Cs2SrU3Se8 (R3m, #160) by r²SCAN+rVV10 → field gradient Vzz (Sr) 3.55 ×10²¹ V/m², field gradient's asymmetry (Sr) 0.00, quadrupole coupling size (Sr) 26.2 MHz, highest NQR line (Sr) 4.36 MHz
AuAlSe2 (I-42m, #121) by r²SCAN+rVV10 → field gradient Vzz (Al) 0.59 ×10²¹ V/m², field gradient's asymmetry (Al) 0.00, quadrupole coupling size (Al) 2.09 MHz, highest NQR line (Al) 0.626 MHz, field gradient Vzz (Se) -11.1 ×10²¹ V/m², field gradient's asymmetry (Se) 0.35
NaAg2ZnF6 (P21/c) by r²SCAN → field gradient Vzz (Na) -0.87 ×10²¹ V/m², field gradient's asymmetry (Na) 0.92, quadrupole coupling size (Na) 2.19 MHz, highest NQR line (Na) 1.24 MHz, field gradient Vzz (Ag) -9.42 ×10²¹ V/m², field gradient's asymmetry (Ag) 0.21
Ca2Zn4GaAl3 (P-4m2, #115) by r²SCAN → field gradient Vzz (Ca) 1.23 ×10²¹ V/m², field gradient's asymmetry (Ca) 0.28, quadrupole coupling size (Ca) 1.21 MHz, highest NQR line (Ca) 0.258 MHz, field gradient Vzz (Ga) -2.62 ×10²¹ V/m², field gradient's asymmetry (Ga) 0.00